First-principles data

1. orthorhombic Sr2SnS4 in Ama2: r2SCAN electron DOS mass 0.52 m₀, hole DOS mass 5.21 m₀, minimum CB to CB+1 separation ΔE_min around the CBM 0.29 eV, electron effective mass in the lightest direction 0.46 m₀, electron effective mass in the heaviest direction 0.65 m₀, energy separation between the CBM and the opposite-spin conduction band edge 0.00 eV
2. cubic Ge3P4 in P-43m: r2SCAN+rVV10 electron DOS mass 0.50 m₀, hole DOS mass 2.68 m₀, minimum CB to CB+1 separation ΔE_min around the CBM 0.00 eV, electron effective mass in the lightest direction 0.31 m₀, electron effective mass in the heaviest direction 0.31 m₀, energy separation between the CBM and the opposite-spin conduction band edge 0.00 eV
3. orthorhombic NaAlP2S6 in Fdd2: r2SCAN electron DOS mass 1.44 m₀, hole DOS mass 8.12 m₀, minimum CB to CB+1 separation ΔE_min around the CBM 0.69 eV, electron effective mass in the lightest direction 0.38 m₀, electron effective mass in the heaviest direction 3.17 m₀, energy separation between the CBM and the opposite-spin conduction band edge 0.00 eV
4. scheelite hafnium germanate: r2SCAN electron DOS mass 2.55 m₀, hole DOS mass 9.83 m₀, minimum CB to CB+1 separation ΔE_min around the CBM 0.63 eV, electron effective mass in the lightest direction 0.68 m₀, electron effective mass in the heaviest direction 2.21 m₀, energy separation between the CBM and the opposite-spin conduction band edge 0.00 eV